{"compound": "pristine monoclinic WO₃(001) slab after adding 2.8 HBr per nm² as adsorbate", "system": "A = 1.08 nm² per surface cell", "method": "r2SCAN+rVV10", "HOMO level of the slab's upper half relative to vacuum [eV]": -7.35, "conduction band edge of the slab's upper half on the absolute (vacuum) scale [eV]": -6.35}
{"compound": "fluorinated anatase TiO2(101), with 5.2 terminal F and 5.2 bridging F per nm², after adsorbing 6.9 HF per nm²", "system": "A = 1.16 nm² per surface cell", "method": "r2SCAN+rVV10", "remark": "a rebuilt layer, which a real surface needn't reach", "HOMO level of the slab's upper half relative to vacuum [eV]": -9.32, "conduction band edge of the slab's upper half on the absolute (vacuum) scale [eV]": -6.46}
{"compound": "reconstructed fluorinated h-La₂O₃(0001) with F, after substitution of 5.0 O nm⁻² by 2 F apiece", "system": "A = 1.20 nm² per surface cell", "method": "r2SCAN+rVV10", "HOMO level of the slab's upper half relative to vacuum [eV]": -7.05, "conduction band edge of the slab's upper half on the absolute (vacuum) scale [eV]": -1.72}
{"compound": "initially bare Si(111), with adatoms and rest atoms (2×2), after adsorbing 1.3 I per nm²", "system": "1.53 nm² cell", "method": "r2SCAN+rVV10", "remark": "a rebuilt layer, which a real surface needn't reach; this method missed its lab check on level shifts", "HOMO level of the slab's upper half relative to vacuum [eV]": -4.82, "conduction band edge of the slab's upper half on the absolute (vacuum) scale [eV]": -4.54}
{"compound": "partially Cl-substituted Ge(100)-(2×1) with one OH and one H per dimer and all OH on the same side of the row, 1.6 OH nm⁻² exchanged for Cl", "system": "A = 1.28 nm² per surface cell", "method": "HSE06//r2SCAN+rVV10", "remark": "r2SCAN+rVV10 missed its lab check on level shifts", "HOMO level of the slab's upper half relative to vacuum [eV]": -5.85, "conduction band edge of the slab's upper half on the absolute (vacuum) scale [eV]": -4.10}
{"compound": "GaN(0001), with three F for every four top Ga atoms, after replacing 2.9 N per nm² by 3 F each", "system": "1.05 nm² cell", "method": "r2SCAN+rVV10", "remark": "a rebuilt layer, which a real surface needn't reach; the polar slab has an unscreened field", "HOMO level of the slab's upper half relative to vacuum [eV]": -8.53, "conduction band edge of the slab's upper half on the absolute (vacuum) scale [eV]": -5.16}
{"compound": "(111) surface of cubic bixbyite Y₂O₃, initially clean, after substitution of 2 Br for each of 0.5 O atoms per nm²", "system": "A = 1.94 nm² per surface cell", "method": "r2SCAN+rVV10", "HOMO level of the slab's upper half relative to vacuum [eV]": -6.19, "conduction band edge of the slab's upper half on the absolute (vacuum) scale [eV]": -2.30}
{"compound": "Si₀.₅Ge₀.₅(100)-p(2×2) buckled dimers + 3.3 H/nm² (adsorbed on the bare surface)", "system": "A = 1.23 nm² per surface cell", "method": "r2SCAN+rVV10", "remark": "one random arrangement of the alloy; this method missed its lab check on level shifts", "HOMO level of the slab's upper half relative to vacuum [eV]": -5.14, "conduction band edge of the slab's upper half on the absolute (vacuum) scale [eV]": -4.41}
{"compound": "surface obtained from bare amorphous Al₂O₃ by removing 7.2 O per nm² and filling the vacated sites with S", "system": "A = 1.11 nm² per surface cell", "method": "r2SCAN+rVV10", "remark": "a rebuilt layer, which a real surface needn't reach; one patch of a glass that a learned potential made", "HOMO level of the slab's upper half relative to vacuum [eV]": -6.88, "conduction band edge of the slab's upper half on the absolute (vacuum) scale [eV]": -3.81}
{"compound": "initially bare diamond(100), with symmetric dimers (2×1), after adsorbing 7.9 HF per nm²", "system": "A = 1.01 nm² per surface cell", "method": "r2SCAN+rVV10", "remark": "r2SCAN+rVV10's magnetism here may be an artefact; this method missed its lab check on level shifts", "HOMO level of the slab's upper half relative to vacuum [eV]": -6.69, "conduction band edge of the slab's upper half on the absolute (vacuum) scale [eV]": -1.23}
{"compound": "N adsorbed on clean InP(110), coverage 4.1 nm⁻²", "system": "A = 1.47 nm² per surface cell", "method": "r2SCAN+rVV10", "remark": "a rebuilt layer, which a real surface needn't reach; this method missed its lab check on level shifts", "HOMO level of the slab's upper half relative to vacuum [eV]": -5.07, "conduction band edge of the slab's upper half on the absolute (vacuum) scale [eV]": -3.89}